First-principles data

We ran DFT-HSE06 on Y(Zr) in zircon (ZrSiO₄) (total magnetic moment 2 μB for q = +1 and 1 μB for q = 0) (remark: from an extrapolated curve; such barriers missed their lab check, and real ones can be far lower) and found that its classical capture barrier from the configuration-coordinate curves (hole capture at charge 0) is 0.20 eV and its Marcus capture barrier (hole capture at charge 0) is 0.24 eV.
We ran r2SCAN+rVV10 on V/N co-doped ZrO₂ (antipolar o-phase, Pbca, 6.25% V on cation sites, 3.12% N on anion sites) (zero external stress, random alloy modelled by one Zr₃₀V₂O₆₂N₂ SQS) and found that its mean Bader charge of V is 2.16 e, its mean Bader charge of Zr is 2.69 e, its mean Bader charge of O is -1.33 e and its mean Bader charge of N is -1.13 e.